DFT results

PbGa5P4 (space group R3m) was studied in RPBE, where its formation energy equals -0.25 eV/atom.
Sb5AsSe3Te3 (space group P3m1) was studied in PBE+D3(BJ), where its formation energy equals -0.12 eV/atom.
Bi2GaIn (space group P3m1) was studied in PBEsol (remark: doubtful: it includes the strain energy of another functional's geometry), where its formation energy equals 0.09 eV/atom.
Within LDA, TiHfN2Cl2 (space group Pmm2) is found to have a formation energy of -2.19 eV/atom.
Within MACE-MPA-0 (machine-learned potential), Ni3PtGeSi3 (space group Pm) is found to have a formation energy of -0.48 eV/atom.
Within PBEsol, Cd4SeTe3 (space group R-3m) is found to have a formation energy of -0.30 eV/atom.
Within PET-OMat-S (machine-learned potential), VTi2Hf2N5 (space group I4/mmm) is found to have a formation energy of -1.61 eV/atom.
Within SevenNet-0 (machine-learned potential), Si3CO8 (space group C2) is found to have a formation energy of -2.32 eV/atom.
Within PET-MAD-S 1.6 (machine-learned potential), ZrSi3Ge4 (space group P3m1) is found to have a formation energy of 0.13 eV/atom.
Ba2GeTe3 (space group P-3m1) was studied in SevenNet-0 (machine-learned potential), where its formation energy equals -1.20 eV/atom.
Within rev-vdW-DF2, Mo4SSeTe6 (space group P3m1) is found to have a formation energy of -0.37 eV/atom.
Within PBEsol, NaSr2SiI (space group P4mm) is found to have a formation energy of -0.59 eV/atom.
Within PBE, Sn3Ag5Au4 (space group P3m1) (remark: doubtful: it includes the strain energy of another functional's geometry) is found to have a formation energy of 0.00 eV/atom.
Within r²SCAN, Pb2SnGe3 (space group I-4m2) is found to have a formation energy of 0.18 eV/atom.
Within optB88-vdW, CdGa2S4 (space group Fd-3m) is found to have a formation energy of -0.76 eV/atom.
Pd6GeSi2 (space group P-6) was studied in PW91, where its formation energy equals -0.63 eV/atom.